{"compound": "CrB-type yttrium monosilicide", "system": "Hf(Y), 1 in 16", "method": "LDA", "average DOS within approximately ±0.4 eV of the Fermi level [states/eV per atom]": 0.547}
{"compound": "triclinic Fe2PbP4O14", "space_group": "P-1, triclinic", "system": "V(O)^{×} (site 5 of 7), 42-atom cell", "method": "HSE06", "remark": "not the ground state", "mean outward relaxation of the nearest neighbours around the defect [Å]": -0.200, "largest displacement of a host atom [Å]": 0.254}
{"compound": "UPS", "space_group": "P4/nmm", "system": "neutral O interstitial, 24-atom cell", "method": "LDA", "average DOS within approximately ±0.4 eV of the Fermi level [states/eV per atom]": 1.666, "spin polarization around the Fermi energy [%]": 54.31, "net spin magnetic moment per cell [Bohr magnetons]": 15.05, "maximum local spin moment [Bohr magnetons]": 1.734}
{"compound": "cubic Rh2CoGaV12", "space_group": "Fm-3, cubic", "method": "PBEsol", "average DOS within approximately ±0.4 eV of the Fermi level [states/eV per atom]": 1.101, "ΔE_mix vs. Pm-3 V6GaRh and Pm-3 V6CoRh [meV atom⁻¹]": 6.189}